{"compound": "Ru₂CoNi₂Al₅ intermetallic", "space_group": "No. 123", "system": "Fe_{Ru} defect, sublattice concentration 1/8", "method": "r2SCAN", "remark": "doubtful", "substitutional energy [eV]": 1.11}
{"compound": "InNbO₄ (indium niobium oxide)", "space_group": "No. 13", "system": "Cu_{In} defect, with 12.5% copper", "method": "HSE06", "unit cell dimension a [Å]": 4.810, "cell parameter along the b axis [Å]": 5.760, "unit-cell parameter c [Å]": 5.120, "average distance from the dopant site to its 6 nearest neighbors [Å]": 2.032, "relative variation of the volume per atom [%]": -1.587}